Computed values

Compound  Space group  Method  Result  measured
SrCa3Pb2Sn2Po6Te2  Fmmm  r2SCAN meta-GGA  compression modulus 38 GPa  -
barium yttrium copper oxide (BaYCuO₃)  No. 12  r2SCAN meta-GGA  formation energy -2.63 eV per atom  -
yttrium(III) oxide  No. 167  r2SCAN meta-GGA  formation energy -3.82 eV per atom  Y2O3 (C): formation enthalpy -1905.3 kJ/mol (298 K)
Mg₄In₂O₈  No. 2  r2SCAN meta-GGA  volume per atom 10.8 Å³/atom  -
barium chloride (10-11)  No. 189  r²SCAN+rVV10  surface formation energy 0.46 J/m²  -
SnAlIr₂Hf₂MgLi (11-20)  No. 160  r2SCAN meta-GGA  E_vac − E_F 3.17 eV  -
InCsSiO₄  No. 20  r²SCANh  volume per atom 18.4 Å³/atom  -
La3Co2C3  I4/mmm  r2SCAN meta-GGA  density ρ 6.35 g/cm3; energy relative to competing phases 141 meV/atom; cohesive energy per atom 5.62 eV per atom; Fermi-level density of states 0.58 per eV per atom  -